Relaxed structures from a DFT study of one Ar atom on free-standing monolayer h-BN with a 13-atom hole (the three rings about one B) whose 9 rim atoms each carry one H

They can include metastable forms, forms that only their symmetry keeps from distorting, and reference structures, such as a clean host or a free molecule. Many lattices were held, and may come from another functional. Learned potentials proposed many of the starting structures, and made any amorphous part.

A sheet (41 B, 9 H and 42 N atoms), relaxed in r2SCAN+rVV10:
92
Lattice="14.9898 8.6544 0 -14.9898 8.6544 0 0 0 14" pbc="T T F"
H -1.25 2.657 6.625
H 1.25 2.663 6.56
N 1.247 3.668 6.62
N -1.247 3.663 6.674
B 2.498 4.335 6.719
B 0 4.351 6.685
H -12.242 10.238 6.678
B 3.781 2.183 6.758
N 3.756 3.608 6.757
B -2.496 4.33 6.804
N 0 5.79 6.786
N 2.502 5.777 6.802
B 1.251 6.5 6.832
N -3.751 3.601 6.891
N 6.247 3.608 6.91
B -5 4.33 6.931
B 5.003 4.333 6.853
N -4.996 5.77 6.922
N -2.5 5.774 6.858
N 4.999 5.773 6.893
B -6.244 6.491 6.942
B -3.746 6.492 6.915
B -1.25 6.498 6.858
B 3.748 6.494 6.877
N -8.74 7.933 6.929
N -1.25 7.938 6.945
N 1.251 7.939 6.924
N 3.749 7.935 6.941
B -9.993 8.652 6.908
B -7.494 8.653 6.939
N -9.991 10.104 6.852
N -7.493 10.097 6.947
B -8.737 10.821 6.902
H -2.736 1.579 6.979
B -3.773 2.178 6.98
N -6.244 3.605 6.979
B -7.494 4.327 6.982
B 7.496 4.328 6.997
N -9.979 5.761 6.997
N -7.49 5.768 6.957
N 7.491 5.769 7.025
B -11.229 6.483 7.009
B -8.739 6.489 6.96
B 6.245 6.492 6.973
N -11.201 7.905 6.955
N -6.245 7.933 6.95
N -3.748 7.933 6.965
N 6.246 7.934 7.002
H -12.072 8.411 6.951
B -4.996 8.654 6.981
B -2.499 8.655 6.997
B 0 8.654 6.979
B 2.5 8.656 6.964
B 4.997 8.655 6.987
B 7.495 8.653 7.049
N -4.997 10.095 7.03
N 2.499 10.096 7.031
N 4.997 10.096 7.02
N 7.495 10.096 7.039
B -6.246 10.816 7.009
B 3.749 10.818 7.039
B 6.247 10.816 7.024
B 8.741 10.819 7.029
N 6.25 12.257 7.012
B 5.001 12.978 7.024
B 8.738 6.488 7.112
N 8.74 7.933 7.108
N -2.5 10.094 7.082
N 0 10.094 7.073
N 9.996 10.102 7.07
B -3.75 10.816 7.099
B -1.251 10.809 7.132
B 1.25 10.81 7.086
N -6.25 12.256 7.051
N 3.75 12.257 7.061
B -5.004 12.976 7.146
B 2.501 12.982 7.1
N 2.544 14.402 7.073
H 1.671 14.904 7.09
N 9.975 5.759 7.191
B 9.993 8.651 7.163
N -3.752 12.253 7.181
N -1.246 12.251 7.239
N 1.245 12.255 7.153
B 11.222 6.479 7.298
N 11.193 7.903 7.304
B 0 12.942 7.252
B -2.505 12.977 7.273
H 0.003 14.135 7.346
H 12.063 8.409 7.355
N -2.554 14.395 7.375
H -1.682 14.894 7.44

A sheet (41 B, 9 H and 42 N atoms), relaxed in r2SCAN+rVV10:
92
Lattice="14.9898 8.6544 0 -14.9898 8.6544 0 0 0 14" pbc="T T F"
H 1.249 2.66 6.617
H -1.25 2.655 6.699
N -1.247 3.662 6.746
N 1.246 3.666 6.677
B 0 4.349 6.748
H -12.242 10.238 6.688
B 3.781 2.183 6.774
N 3.757 3.607 6.784
B 2.498 4.334 6.761
N 0 5.789 6.845
N 2.502 5.776 6.845
N -3.752 3.602 6.949
N 6.248 3.608 6.928
B -2.496 4.329 6.869
B 5.004 4.333 6.877
N -2.5 5.773 6.919
N 4.999 5.773 6.92
B -1.25 6.497 6.916
B 1.251 6.498 6.881
B 3.748 6.494 6.91
H -12.072 8.41 6.937
B -9.993 8.652 6.921
N -9.991 10.104 6.865
B -8.737 10.821 6.922
H -2.737 1.581 7.02
B -3.775 2.179 7.023
N -6.245 3.606 7.029
B -7.495 4.327 7.028
B -5 4.33 6.986
B 7.496 4.328 7.011
N -9.98 5.762 7.02
N -7.49 5.768 7.004
N -4.997 5.77 6.979
N 7.491 5.769 7.04
B -11.229 6.483 7.012
B -8.739 6.489 6.994
B -6.244 6.491 6.991
B -3.746 6.491 6.971
B 6.245 6.492 6.996
N -11.201 7.905 6.952
N -8.74 7.933 6.958
N -6.245 7.933 6.991
N -3.748 7.933 7.01
N -1.25 7.937 6.991
N 1.251 7.938 6.965
N 3.749 7.934 6.972
N 6.246 7.934 7.028
B -7.494 8.653 6.972
B -4.997 8.654 7.019
B -2.499 8.654 7.035
B 0 8.653 7.015
B 2.5 8.655 6.996
B 4.997 8.655 7.017
N -7.493 10.097 6.973
N 4.997 10.096 7.05
B -6.246 10.816 7.031
B 5.001 12.978 7.05
B 8.738 6.488 7.117
N 8.74 7.933 7.121
B 7.495 8.653 7.074
N -4.997 10.095 7.056
N -2.5 10.093 7.102
N 0 10.094 7.091
N 2.499 10.095 7.053
N 7.495 10.096 7.072
N 9.995 10.102 7.098
B -3.75 10.816 7.111
B -1.251 10.809 7.138
B 1.25 10.81 7.097
B 3.749 10.818 7.062
B 6.246 10.817 7.058
B 8.739 10.82 7.067
N -6.249 12.257 7.06
N 1.244 12.255 7.145
N 3.749 12.257 7.076
N 6.249 12.257 7.05
B -5.002 12.976 7.141
B 2.501 12.983 7.098
N 2.543 14.403 7.064
H 1.67 14.904 7.069
N 9.976 5.76 7.179
B 9.993 8.651 7.169
N -3.751 12.254 7.171
N -1.246 12.252 7.22
B 0 12.943 7.225
B -2.504 12.979 7.246
B 11.224 6.48 7.27
N 11.196 7.903 7.28
H 12.066 8.408 7.324
H 0.002 14.138 7.297
N -2.55 14.397 7.328
H -1.678 14.897 7.383

A sheet (41 B, 9 H and 42 N atoms), relaxed in r2SCAN+rVV10:
92
Lattice="14.9898 8.6544 0 -14.9898 8.6544 0 0 0 14" pbc="T T F"
H 1.247 2.657 6.645
H 2.744 1.585 6.694
H -1.25 2.654 6.703
N -1.248 3.66 6.735
N 1.244 3.663 6.687
B -0.002 4.348 6.738
B 3.779 2.183 6.755
N 3.754 3.607 6.772
B -2.497 4.33 6.835
B 2.496 4.333 6.753
B 5.002 4.334 6.849
N -0.002 5.789 6.812
N 2.5 5.776 6.816
B 1.249 6.499 6.841
N -11.201 7.904 6.836
H -12.072 8.41 6.82
B -9.993 8.652 6.835
N -9.992 10.104 6.812
N -3.753 3.603 6.908
N 6.246 3.608 6.889
B -7.496 4.328 6.938
B -5.002 4.331 6.924
N -9.98 5.762 6.903
N -7.491 5.769 6.911
N -4.998 5.771 6.908
N -2.501 5.774 6.868
N 4.997 5.773 6.886
B -11.23 6.483 6.884
B -8.74 6.489 6.892
B -6.245 6.492 6.91
B -3.748 6.492 6.906
B -1.252 6.498 6.865
B 3.746 6.494 6.871
N -8.741 7.933 6.868
N -6.246 7.934 6.914
N -3.749 7.934 6.94
N -1.252 7.939 6.926
N 1.249 7.939 6.904
N 3.747 7.935 6.914
B -7.495 8.654 6.895
B -4.998 8.655 6.947
B -0.002 8.655 6.945
B 2.498 8.656 6.928
N -7.494 10.097 6.908
B -8.738 10.822 6.869
B 4.999 12.979 6.938
N 2.542 14.403 6.919
H 1.669 14.904 6.918
H -2.739 1.584 7.024
B -3.776 2.18 6.998
N -6.247 3.606 6.956
B 7.494 4.328 6.967
N 7.489 5.769 6.999
B 6.244 6.492 6.953
N 6.244 7.934 6.974
B -2.501 8.656 6.965
B 4.995 8.655 6.951
B 7.493 8.654 7.019
N -4.998 10.096 6.988
N -2.501 10.095 7.031
N -0.002 10.096 7.008
N 2.498 10.097 6.967
N 4.995 10.097 6.966
N 7.493 10.097 7.004
B -6.247 10.817 6.969
B -3.751 10.817 7.046
B 1.248 10.812 7.005
B 3.747 10.819 6.967
B 6.245 10.817 6.974
B 8.738 10.82 7.006
N -6.251 12.257 7.009
N 1.242 12.257 7.037
N 3.748 12.258 6.964
N 6.248 12.258 6.951
B 2.499 12.984 6.975
N 9.974 5.76 7.143
B 8.736 6.489 7.078
N 8.738 7.933 7.08
B 9.99 8.652 7.139
N 9.992 10.103 7.06
B -1.252 10.811 7.062
N -3.753 12.255 7.117
N -1.247 12.255 7.146
B -0.001 12.947 7.128
B -5.004 12.977 7.094
B 11.221 6.48 7.245
B -2.505 12.98 7.193
H 0.001 14.142 7.191
N 11.192 7.904 7.264
H 12.062 8.409 7.314
N -2.553 14.397 7.299
H -1.681 14.897 7.355

A sheet (1 Ar, 41 B, 9 H and 42 N atoms), relaxed in r2SCAN+rVV10:
93
Lattice="14.9898 8.6544 0 -14.9898 8.6544 0 0 0 14" pbc="T T F"
H -12.232 10.239 5.368
H 1.243 2.655 5.501
B -11.209 10.835 5.541
H -1.257 2.648 5.626
N 3.752 3.605 5.607
N 1.239 3.66 5.565
B 2.492 4.33 5.619
N -1.254 3.654 5.668
B -0.008 4.342 5.653
B 4.997 4.329 5.736
N -0.007 5.783 5.745
N 2.494 5.772 5.718
B -9.999 8.648 5.74
N -9.995 10.1 5.668
N 6.241 3.603 5.794
B -2.503 4.322 5.79
N -2.507 5.767 5.83
N 4.991 5.768 5.803
B -1.257 6.491 5.82
B 1.243 6.493 5.769
B 3.74 6.49 5.791
N -11.209 7.902 5.778
N -8.748 7.929 5.799
H -12.079 8.409 5.752
B -7.501 8.649 5.831
N -7.501 10.092 5.839
B -8.743 10.817 5.768
N -3.759 3.595 5.877
B -5.008 4.324 5.896
B 7.487 4.323 5.906
N -7.499 5.764 5.878
N -5.004 5.764 5.875
B -8.747 6.485 5.85
B -6.252 6.486 5.873
B -3.754 6.486 5.873
B 6.237 6.487 5.897
N -6.253 7.928 5.868
N -3.756 7.927 5.91
N -1.258 7.932 5.895
N 1.242 7.933 5.856
N 3.74 7.93 5.86
N 6.237 7.929 5.934
B -5.004 8.648 5.91
B -2.507 8.649 5.94
B -0.008 8.648 5.914
B 2.491 8.651 5.885
B 4.988 8.65 5.911
N 2.49 10.092 5.943
N 4.988 10.092 5.94
B -6.254 10.811 5.921
B 3.74 10.814 5.949
N 6.24 12.253 5.934
N 8.736 12.255 5.935
B 4.992 12.975 5.923
B 7.487 12.977 5.916
N 2.534 14.4 5.922
N 5.001 14.413 5.877
H 1.661 14.901 5.922
B 3.751 15.135 5.858
N 7.482 5.763 5.951
B 7.485 8.648 5.993
N -5.005 10.09 5.954
N -2.508 10.088 6.014
N -0.009 10.09 5.994
N 7.485 10.092 5.985
N 9.986 10.097 6.045
H 12.245 10.23 5.992
B -3.758 10.81 6.025
B 1.241 10.807 5.994
B 6.238 10.813 5.954
B 8.731 10.815 5.988
B 11.207 10.828 5.973
N -6.258 12.251 5.967
N 1.235 12.252 6.043
N 3.74 12.254 5.956
B 2.491 12.98 5.978
N 9.965 5.753 6.128
B 8.728 6.483 6.051
N 8.73 7.927 6.06
B 9.981 8.646 6.129
B -1.259 10.804 6.053
N -3.761 12.248 6.104
B -0.009 12.939 6.144
B -5.013 12.97 6.072
B 11.211 6.473 6.245
N -1.255 12.247 6.151
B -2.514 12.972 6.196
H -0.006 14.134 6.224
N 11.182 7.897 6.269
H 12.051 8.402 6.328
N -2.563 14.389 6.309
H -1.692 14.889 6.377
Ar 2.555 1.642 8.632

A sheet (1 Ar, 41 B, 9 H and 42 N atoms), relaxed in r2SCAN+rVV10:
93
Lattice="14.9898 8.6544 0 -14.9898 8.6544 0 0 0 14" pbc="T T F"
H 1.249 2.66 6.428
H -1.25 2.654 6.493
N -1.247 3.661 6.543
N 1.247 3.665 6.49
H -12.242 10.238 6.5
B 3.781 2.182 6.592
N 3.756 3.607 6.611
B -0.001 4.348 6.555
B 2.498 4.333 6.583
N -3.752 3.6 6.742
B -2.497 4.328 6.663
B 5.003 4.333 6.712
N -2.501 5.772 6.715
N 0 5.788 6.654
N 2.501 5.775 6.669
B -1.251 6.497 6.718
B 1.25 6.498 6.697
B 3.747 6.493 6.742
N -11.203 7.904 6.744
H -12.074 8.409 6.727
B -9.993 8.651 6.723
N -9.991 10.103 6.68
B -8.737 10.82 6.745
B -3.774 2.178 6.825
N -6.246 3.604 6.823
N 6.247 3.607 6.764
B -7.495 4.326 6.822
B -5.001 4.329 6.778
N -9.981 5.761 6.812
N -7.491 5.767 6.795
N -4.997 5.769 6.77
N 4.998 5.771 6.758
B -11.231 6.482 6.803
B -8.74 6.488 6.787
B -6.245 6.49 6.784
B -3.747 6.491 6.766
B 6.244 6.491 6.835
N -8.741 7.932 6.757
N -6.245 7.932 6.791
N -3.748 7.932 6.812
N -1.251 7.936 6.798
N 1.25 7.937 6.781
N 3.748 7.933 6.8
B -7.494 8.652 6.777
B -4.997 8.653 6.824
B -2.5 8.653 6.843
B -0.001 8.653 6.828
B 2.499 8.654 6.817
B 4.996 8.654 6.842
N -7.494 10.096 6.791
H 12.252 10.233 6.823
N 6.249 12.256 6.847
B 5 12.978 6.847
B 7.495 4.327 6.851
N 7.49 5.768 6.885
N 6.245 7.933 6.86
B 7.494 8.652 6.901
N -4.998 10.094 6.872
N -2.5 10.093 6.92
N -0.001 10.094 6.909
N 2.498 10.095 6.871
N 4.996 10.095 6.865
N 7.494 10.096 6.887
N 9.995 10.101 6.911
B -6.247 10.815 6.855
B -3.75 10.815 6.936
B 1.249 10.81 6.914
B 3.748 10.817 6.875
B 6.246 10.816 6.867
B 8.739 10.819 6.873
N -6.25 12.256 6.899
N 3.748 12.257 6.88
B 2.499 12.982 6.903
N 2.542 14.402 6.857
H 1.668 14.904 6.86
N 9.976 5.759 7.028
B 8.737 6.487 6.961
N 8.74 7.932 6.955
B 9.993 8.651 7
B -1.252 10.808 6.961
N -3.752 12.253 7.011
N 1.244 12.254 6.962
B -5.003 12.975 6.984
B 11.223 6.48 7.12
N 11.196 7.903 7.125
N -1.246 12.251 7.055
B 0 12.943 7.055
B -2.505 12.978 7.089
H 0.002 14.137 7.137
H 12.066 8.408 7.165
N -2.551 14.396 7.18
H -1.678 14.897 7.234
Ar 0.057 0.084 7.572
